First-principles data

HSE06 predicts that Ta$_4$CO$_3$ (Pm-3m, cubic) (remark: doubtful: it includes the strain energy of another functional's geometry) has a ΔH$_{mix}$ relative to TaC (Fm-3m) and TaO (Fm-3m) of -55.22 meV per atom.

RPA@r²SCAN predicts that Ta$_2$CO (P4/mmm, tetragonal) (remark: doubtful: the cell and its end members may not have kept one structure) has a ΔH$_{mix}$ relative to TaC (Fm-3m) and TaO (Fm-3m) of -62.19 meV per atom.